HSE06 gives orthorhombic Ni2Si (space group Pnma) (remark: not checked against measurements) a ballistic conductance per unit area across the (111) plane of 0.637 ×10¹⁵ S/m² and a direction-averaged specific Sharvin conductance of 0.628 ×10¹⁵ S/m².
RPA@PBEsol//r²SCAN+rVV10 gives H2O adsorbed on bare Pt(111) (coverage 0.94 per nm², intact) (remark: this method missed its lab check) an energy of adsorption, negative when adsorption is favorable of -0.28 eV.
r²SCAN+rVV10 gives the reaction Hf-O + HF → Hf-F + H-O of one molecule with one Hf-O bond in amorphous-phase Hf2Si2O5N2 (at one 2.04 Å bond picked for a low transition state, with the attacked Hf bonded to 2 N and 3 O, and the leaving O to 3 Hf at angles of 100° and 143° to the bond) (remark: a learned potential made the glass) a ZPE correction to the energy of the reactant complex (relative to the isolated molecule and pristine glass) of 0.06 eV.
rev-vdW-DF2 predicts that a single phosphorus atom substituted into the molybdenum lattice 4.6 Å beneath the (100) face (remark: this method missed its lab check on pure metals) has a substitution energy E_sub with PH3 gas minus 3/2 H2 as the P reservoir and solid Mo as the Mo reservoir of 0.10 eV.
r²SCAN + T-matrix and Boltzmann transport gives Mn_Ge in zinc-blende GeSi (ordered model, neutral, 3 unpaired electrons, 1e20 defects/cm³) (remark: this method missed its lab check; leaves out scattering by the defect's spin or reorientation; rough, as its electronic state depends on the k-points; the real, disordered material conducts heat much less well) a relative decrease in lattice thermal conductivity κ_L at 300 K of 78 % and an increase in inverse thermal conductivity at 300 K of 28 m K/kW.
B2GP-PLYP-D3(BJ)//ωB97X-D3(BJ) predicts that gas-phase NO⁺ formation via e⁻ + Rh(CO)(NO) → Rh(CO) + NO⁺ + 2e⁻ (remark: not checked against measurements) has a thermochemical threshold E_th(0 K) of 12.12 eV.
ωB97M-V//ωB97X-D3(BJ) predicts that the gas-phase dissociation ZnCl2(PH3)⁻ (in loosely held pieces) → ZnCl(PH3)⁻ (as loosely held pieces) + Cl (remark: not checked against measurements) has a ΔE_diss(0 K) of 3.35 eV.
B2GP-PLYP-D3(BJ)//ωB97X-D3(BJ) gives the reaction HCOOH(g) → HCO(g) + OH(g) (parent molecule: formic acid) (remark: not checked against measurements) a ΔE_diss(0 K) of 4.56 eV.
PBEsol ΔSCF on r²SCAN+rVV10 geometries predicts that a surface Al atom (bonded to F and 3 O; 1.6 Å below the adsorbate-free surface's top heavy atom) beside intact adsorbed AlMe2Cl on amorphous Al2O3 with 7.2 F per nm² (coverage 0.90 per nm²) (remark: its lab check passed, but had no case like this; one small patch, and a learned potential made the glass; the surface is metastable, as it has a lower form; its calibration, in a metal, may not carry over; a bond of the surface opens) has a binding energy E_b of the aluminum 2p3/2 level with respect to the vacuum level of the surface without adsorbates (calibrated to one measured line) of 80.79 eV.
ωB97M-V//ωB97X-D3(BJ) predicts that the dipolar dissociation (DD) channel e⁻ + WF2(OH) → F⁻ + [WF(OH)]⁺ + e⁻ (gas phase) (remark: not checked against measurements; a ground state's spin is unsure) has a thermochemical threshold E_th(0 K) of 9.71 eV.
RPBE-D3//r²SCAN+rVV10 gives TiCl4 on AlN(0001) with F:top-Al = 3:4 (coverage 1.00 per nm², intact) (remark: not checked against measurements; the slab has an unscreened polarization field; a bond of the surface opens) an energy of adsorption, negative when adsorption is favorable of -2.24 eV.
RPBE//rev-vdW-DF2 gives the reaction TiCpCl3* → Ti(cyclo[CCHCHCHCH])Cl3* + H* on Si-terminated C49-TiSi2(021) (axes a < c < b) (remark: this method puts whole depositions too far uphill) a reaction energy relative to isolated adsorbed species, without coadsorbate interactions of -0.66 eV.